Computed values

β-Si$_3$N$_4$(0001) substrate with reactive-site densities of 6.0 NH$_2$/nm² and 6.0 NH/nm², reaction Hf-N-H* + Ti(NMe2)4 → Hf-N-Ti(NMe2)3* + HNMe2 (next cycle's ligand exchange; following N-H* + HfCl4 → N-HfCl3* + HCl and then N-HfCl3* + NH3 → N-HfCl2(NH2)* + HCl and then N-HfCl2(NH2)* + NH3 → N-HfCl(NH2)2* + HCl and then N-HfCl(NH2)2* + NH3 → N-Hf(NH2)3* + HCl; the grafted Hf is bonded to one N and two NH2 of the surface), periodic surface cell, 1.50 nm² by RPBE//r2SCAN+rVV10 (remark: not checked against measurements) -> binding energy before reaction (negative if bound) 1.20 eV, reaction energy ΔE, separated reactants → separated products 0.29 eV, ΔE$_{rxn}$ from the separated reactants to the separated products, at the most favourable site found 0.40 eV, reaction energy ΔE, separated reactants → adsorbed products (before desorption) 0.90 eV, product desorption energy -0.61 eV
reaction [MoO$_2$(OH)$_2$(H$_2$O)] + C$_2$H$_5$NO$_2$ ⇌ [MoO$_2$(C$_2$H$_4$NO$_2$)(OH)(H$_2$O)] + H$_2$O in aqueous solution, ligand, in any protonation state: glycinate by ωB97M-V/SMD//B3LYP-D4 with no outer waters (remark: not checked against measurements, and ωB97M-V/SMD's mean absolute error on binding constants is 8.1 log units) -> base-10 logarithm of the equilibrium constant at 25 °C 3.3, Δ$_r$G⦵(25 °C) -19.1 kJ mol⁻¹
dicobalt hexacarbonyl tert-butylacetylene adsorbed on bare C54-TiSi2(001), non-dissociative adsorption, θ = 0.64 nm⁻² by r2SCAN+rVV10 (remark: not checked against measurements; partly dissociated, with a bond stretched by over 18%; the thin slab distorts; the surface is metastable, as it has a lower form) -> adsorption energy, defined as E(adsorbate/surface) − E(surface) − E(free adsorbate) -4.92 eV
gaseous Al(GeH3)Cl2⁺, doublet, cation of: dichloro(germyl)aluminium by ωB97X-D3(BJ) -> net Hirshfeld charge on the Al atom 0.64 e, Hirshfeld charge on the germyl ligand 0.46 e, Hirshfeld charge on each Cl atom -0.05 e, unpaired spin population on aluminum from Hirshfeld analysis 0.27, Hirshfeld spin population on the germyl ligand 0.56, Hirshfeld spin density on each chlorine atom 0.09
diamond (C), Mg substitutional, q = -2, defect density 1×10²⁰ cm⁻³, without phonon-carrier scattering by r2SCAN + T-matrix and Boltzmann transport (remark: this method missed its lab check on dopants that give free carriers) -> ⟨τ$_{ph}$-def⁻¹⟩ at 4 THz (IFC perturbation only) 0.46 ns⁻¹, ⟨τ$_{ph}$-def⁻¹⟩ at 6 THz (IFC perturbation only) 2.7 ns⁻¹, ⟨τ$_{ph}$-def⁻¹⟩ at 8 THz (IFC perturbation only) 12 ns⁻¹, ⟨τ$_{ph}$-def⁻¹⟩ at 12 THz (IFC perturbation only) 340 ns⁻¹, ⟨τ$_{ph}$-def⁻¹⟩ at 16 THz (IFC perturbation only) 190 ns⁻¹, ⟨τ$_{ph}$-def⁻¹⟩ at 24 THz (IFC perturbation only) 110 ns⁻¹
bare Rh(111) surface, C atom (in CH3AlCl; bonded to 3 H and Al) of reacted AlMe2Cl (split into CH3AlCl (on Rh) and CH3 (on Rh)), areal coverage of 1.01 per square nanometer by RPBE ΔSCF on r2SCAN+rVV10 geometries (remark: not checked against measurements; other products may be lower) -> C 1s core-level shift with respect to C bound to 3 H and Al in gaseous dimethylaluminum chloride, after addition of the adsorbate-free surface work function -1.73 eV
3C-CSi, C-site Hf, chemical potentials referenced to the elemental phases by HSE06 (remark: a hybrid suits this metal reservoir poorly; not checked against measurements) -> formation energy (charge 0, Fermi level at VBM) 9.32 eV
the aqueous cleavage of the Ge-Si bond of GeH2(SiH3)-SiH3 (a cluster model of SiGe) by water (helped by NH3), 3 further explicit waters, etchant at 1 mol/L, direct path with no adduct by ωB97M-V/C-PCM//B3LYP-D4 (remark: this method missed its lab check; the change with temperature is unreliable; ωB97M-V's barriers for Ge and SiGe are far above those from measured etch rates) -> common logarithm of the transition-state theory (TST) rate per bond per second in 1 molar etchant at 80 °C -12.5
pristine Ru(0001), inhibitor layer of phenol (bound by phenol → C6H5O* + ½ H2), simulation cell cross-section 1.57 nm² by optB88-vdW//r2SCAN+rVV10 (remark: r2SCAN+rVV10 missed its lab check on layers' densities and losses) -> saturation coverage, until sites run out or further molecules gain over 2.0 eV less than the first 2.5 molecules per nm²
a Ge dangling bond (backed by two Si and one Ge) near the interface of SiO2 on relaxed Si0.5Ge0.5(001), 0.9 Å into the Si0.5Ge0.5 from interface 1, total charge 0, reaction: Ge• + HF → Ge-F + H by r2SCAN (remark: one path at one site in one model; the released atom ends up bonded, not free; the products have a lower arrangement; not checked against measurements) -> final-state energy, E$_{FS}$, with the bare neutral dangling bond and HF in the gas phase as the energy zero 0.02 eV
interstitial H near the interfaces of HfO$_2$ over SiO$_2$ on Si(001), 6.5 Å on the Si side of interface 1, the top Si(001) face under SiO$_2$, coordinated by 2 Si at charge +1 and by 1 Si at charge -1 by r2SCAN (remark: one site in one model; a metastable level in HSE06; its depth differs with its charge; the same calculation in HSE06 missed its lab check) -> +1/0 trap level above the silicon valence band edge 0.60 eV
Ir (Fm-3m), self-supporting film (orientation (100), thickness 4.04 nm), 21 atomic layers thick, [001] transport direction, T = 300 K by r2SCAN (remark: not checked against measurements; a lower magnetic state may have been missed) -> width-normalized ballistic conductance 91.6 G₀/nm, G$_{ballistic}$/A 1.76 ×10¹⁵ S/m², conductance per unit cross section relative to bulk in the ballistic limit 0.868, conductivity ratio σ/σ$_{bulk}$ assuming equal, constant relaxation times 0.734
free-standing (-111) slab of monoclinic (P21/c) ZrO$_2$ with 6 cation layers, bare, doped with 1 Si for Zr per 44 Å² cell, dopants in the outermost cation layer by r2SCAN+rVV10 (remark: not checked against measurements; the k-mesh can miss a band edge) -> ionisation energy at the face closer to the dopants 7.54 eV, IE (face away from the dopants) 6.84 eV, surface electron affinity on the side of the slab closer to the dopants 3.63 eV, E$_{EA}$ at the face opposite the dopant side 2.93 eV, theoretical VBM–CBM gap (counting any surface states) 3.91 eV
amorphous In-Ga-Zn oxide (In:Ga:Zn = 2:1:2), In atom (bonded to 5 O; 2.68 Å from the defect) at interstitial H (charge -1; as a hydroxyl; nearest metals Zn at 2.6 Å, In at 2.7 Å, In at 2.7 Å, Zn at 2.9 Å and In at 2.9 Å) by r2SCAN (remark: not checked against measurements; a learned potential made the glass; it may ionize in a larger cell; metals trap two of the electrons, and in HSE06 such forms are almost never as stable as charge +1; without the cell's charged background, about 0.2 eV higher per unit of positive charge; with the core hole its sign may differ) -> initial-state ΔBE(In 1s) vs. the In mean in the defect-free film 0.01 eV, defect-induced initial-state shift in the In 1s binding energy of the same atom 0.04 eV
atomic Co adsorbed on Co/Si-terminated CoSi(100) precovered with 15.4 Si per nm², cell cross-section 1.17 nm^2 by rev-vdW-DF2 (remark: this method missed its lab check on clean surfaces; the surface itself rearranges; the layer rearranges into a higher form than its reference, and a lower one may exist) -> formation energy referenced to solid Co -1.20 eV, change in adsorption energy relative to the clean surface (positive = weaker binding) -2.32 eV
pristine W(110), inhibitor layer of dichlorodimethylsilane (bound by SiMe2Cl2 → SiC2H6* + 2 Cl*), simulation cell cross-section 1.48 nm² by RPBE//r2SCAN+rVV10 (remark: r2SCAN+rVV10 missed its lab check on layers' densities and losses; its electronic state is in doubt) -> saturation coverage, until sites run out or further molecules gain over 0.7 eV less than the first 1.3 molecules per nm²
chlorine-covered silicon (110) surface, neutral As atom on Si's site, periodic surface cell, 1.25 nm² by r2SCAN+rVV10 (remark: this method missed its lab check; includes the strain of a crowded layer) -> ΔE$_{seg}$(L6→L1, the top layer), negative for favourable segregation 0.34 eV, segregation energy from the sixth atomic layer to the second atomic layer, negative if favourable 0.04 eV, 6th-to-3rd-layer segregation energy, negative when segregation is favoured 0.05 eV, E$_{seg}$, 6th → 4th layer (negative if favorable) 0.00 eV, segregation energy from the sixth atomic layer to the top atomic layer, with that site's Cl gone to the gas as ½ Cl2 (negative if favourable) 0.23 eV
pristine Cu(111), MoCl5 adsorbed on a full inhibitor layer of butylphosphonic acid (bound by BuPO3H2 → PC4H10O3* + ½ H2; 5.4 per nm²), simulation cell cross-section 1.48 nm² by transition-state theory on r2SCAN+rVV10 (remark: not checked against measurements; the adsorbed precursor is ionized, so this holds only at about one per cell; with estimated vibrations) -> Arrhenius activation energy of molecular desorption at 400 °C 0.89 eV, log10 of the prefactor of molecular desorption in s⁻¹ at 400 °C 16.8, log10 k$_{des}$ (k$_{des}$ in s⁻¹) for desorption of the intact molecule at 250 °C 8.2, log10 k$_{des}$ (k$_{des}$ in s⁻¹) for desorption of the intact molecule at 400 °C 10.2, log10 k$_{des}$ (k$_{des}$ in s⁻¹) for desorption of the intact molecule at 550 °C 11.4
gaseous RhMe(CO), name: carbonyl(methyl)rhodium by binary-encounter-Bethe (BEB) theory on Hartree-Fock orbitals with an ωB97M-V threshold (remark: not checked against measurements; Hartree-Fock's electronic state may differ from DFT's) -> total electron-impact ionization cross section at 8 eV 0.0284 Å², total electron-impact ionization cross section at 10 eV 0.352 Å², total electron-impact ionization cross section at 12 eV 1.03 Å², total electron-impact ionization cross section at 15 eV 2.30 Å², total electron-impact ionization cross section at 20 eV 4.67 Å², total electron-impact ionization cross section at 30 eV 8.16 Å²
monoclinic Hf$_{0.5}$Zr$_{0.5}$O$_2$ (P21/c) alloyed with Ce at 6.25% of the metal sites, ε$_{xx}$ = ε$_{yy}$ = -1% referred to the polar phase's (001) plane, this phase's own lowest-energy orientation, one SQS realization, Hf$_{15}$Zr$_{15}$Ce$_2$O$_{64}$ by r2SCAN+rVV10 (remark: not checked against measurements) -> orientationally averaged static dielectric constant, clamped cell 18.9, out-of-plane static dielectric constant (constant strain, long axis parallel to the film normal, twofold axis perpendicular to it) 16.2, mean optical dielectric constant 4.89, minimum principal static dielectric constant (clamped, constant strain) 15.9, intermediate principal static dielectric constant (strain-clamped) 19.9, largest eigenvalue of the static dielectric tensor at fixed strain 20.9
one Mo atom on free-standing monolayer 1H-WS2 with a vacancy of one W and all its six S neighbours, where it lands by r2SCAN+rVV10 (remark: this method missed its lab check) -> normal distance to the central plane of the 2D layer 0.44 Å
Sc5Pt9Si7 (P-6), r2SCAN structure by LAK -> mean Fermi velocity v$_F$ 2.81 ×10⁵ m/s
Rh(CH3C(O)CC(CH3)O) adsorbed on Al/Rh-terminated RhAl(110) by rev-vdW-DF2 -> shortest adsorbate-to-substrate Rh–Al bond distance 2.29 Å, minimum Rh(ads)-Rh(surf) bond distance 2.65 Å, shortest adsorbate-to-substrate O–Al bond distance 1.86 Å, shortest adsorbate-to-substrate C–Rh bond distance 2.13 Å, longest Rh-C bond length in the adsorbate 2.37 Å, Rh–H bond length in the adsorbate 1.90 Å
amorphous silicon oxycarbide with 9% C and no H (modelled as Si42C10O64), reaction Si-O + HF → Si-F + H-O of one molecule with one Si-O bond, at one 1.68 Å bond picked for a low product, with the attacked Si bonded to 3 O and 1 C, and the leaving O to 2 Si at an angle of 125° to the bond by r2SCAN+rVV10 (remark: barely checked against measurements; the glass is a bond-switching model; probably about 0.2 eV too low, to judge by coupled cluster on molecules) -> ΔE‡ (relative to the separated gas molecule and glass) 0.01 eV, E$_{act}$ with respect to the molecule's most favorable state next to the bond 0.45 eV